When Zn2SbTi3O8 in R-3m (on the lattice of Zn2SbNi3O8) is calculated with PET-OMat-S (machine-learned potential), the shear modulus (Hill average) is 28.66 GPa, the Young's modulus (Hill average) is 81.93 GPa, the elastic constant C11 is 215.9 GPa, the elastic constant C12 is 152.3 GPa, the elastic constant C13 is 208.6 GPa and the elastic constant C33 is 317.6 GPa. When Al3CoNi2 in #156 is calculated with MACE-MPA-0 (machine-learned potential), the shear modulus (Hill average) is 52.57 GPa, the Young's modulus (Hill average) is 139.8 GPa, the elastic constant C11 is 193.4 GPa, the elastic constant C12 is 105.5 GPa, the elastic constant C13 is 86.63 GPa and the elastic constant C33 is 295.9 GPa. We ran PET-OMat-S (machine-learned potential) on Ge4Sn2Te3Se3 in C2/m and found that its shear modulus (Hill average) is 21.50 GPa, its Young's modulus (Hill average) is 51.25 GPa, its Poisson's ratio (Hill average) is 0.192, its longitudinal speed of sound in a polycrystal is 3.120 km/s, its transverse speed of sound in a polycrystal is 1.926 km/s and its elastic Debye temperature is 209.8 K. In the lab, HgS (cinnabar, P3121) shows a transverse speed of sound of 1.27 km/s. In the lab, HgS (phase not stated) shows a Debye temperature of 152 K (calorimetric, extrapolated to 0 K). When wurtzite HgS is calculated with vdW-DF-cx, the shear modulus (Hill average) is 9.19 GPa, the Young's modulus (Hill average) is 26.23 GPa, the energy relative to the P3221 structure is 53.06 meV/atom, the transverse speed of sound in a polycrystal is 1.115 km/s and the elastic Debye temperature is 127.1 K. When Li2Nb2SSe3 in #156 is calculated with PET-OMAD-S (machine-learned potential), the shear modulus (Hill average) is 44.37 GPa, the Young's modulus (Hill average) is 110.0 GPa, the elastic constant C11 is 151.3 GPa, the elastic constant C12 is 51.90 GPa, the elastic constant C13 is 35.45 GPa and the elastic constant C33 is 101.8 GPa. We ran r²SCAN on NaErTe2 in R-3m and found that its shear modulus (Hill average) is 20.07 GPa, its Young's modulus (Hill average) is 49.79 GPa, its elastic constant C11 is 68.33 GPa, its elastic constant C12 is 17.14 GPa, its elastic constant C13 is 18.85 GPa and its elastic constant C33 is 45.46 GPa. We ran SevenNet-0 (machine-learned potential) on Te3Y8 in #166 and found that its shear modulus (Hill average) is 16.44 GPa, its Young's modulus (Hill average) is 44.36 GPa, its elastic constant C11 is 68.75 GPa, its elastic constant C12 is 40.08 GPa, its elastic constant C13 is 34.31 GPa and its elastic constant C33 is 86.27 GPa. We ran MACE-MPA-0 (machine-learned potential) on Cd2SnS3 in C2/c and found that its shear modulus (Hill average) is 25.24 GPa, its Young's modulus (Hill average) is 66.78 GPa, its highest zone-centre vibration of the computed cell is 236.1 cm⁻¹, its energy relative to the Immm order is -2.443 meV/atom, its Poisson's ratio (Hill average) is 0.323 and its longitudinal speed of sound in a polycrystal is 4.205 km/s. When BO2SeY in #36 is calculated with MACE-MPA-0+D3(BJ) (machine-learned potential), the shear modulus (Hill average) is 20.66 GPa, the Young's modulus (Hill average) is 54.12 GPa, the Poisson's ratio (Hill average) is 0.310, the longitudinal speed of sound in a polycrystal is 4.516 km/s, the transverse speed of sound in a polycrystal is 2.371 km/s and the elastic Debye temperature is 295.6 K. When AgHg2GaTe4 in I-4 is calculated with GGA-PBEsol, the shear modulus (Hill average) is 15.67 GPa, the Young's modulus (Hill average) is 42.16 GPa, the elastic constant C11 is 58.08 GPa, the elastic constant C12 is 38.79 GPa, the elastic constant C13 is 39.28 GPa and the elastic constant C33 is 57.54 GPa. We ran PET-OMAD-S (machine-learned potential) on CaCu6Si2 in #123 and found that its shear modulus (Hill average) is 47.61 GPa, its Young's modulus (Hill average) is 125.0 GPa, its elastic constant C11 is 192.0 GPa, its elastic constant C12 is 31.52 GPa, its elastic constant C13 is 99.39 GPa and its elastic constant C33 is 174.5 GPa. When Hf3ZnO in Cmcm is calculated with PET-OMat-S (machine-learned potential), the shear modulus (Hill average) is 74.14 GPa, the Young's modulus (Hill average) is 188.8 GPa, the Poisson's ratio (Hill average) is 0.273, the longitudinal speed of sound in a polycrystal is 4.349 km/s, the transverse speed of sound in a polycrystal is 2.430 km/s and the elastic Debye temperature is 317.6 K.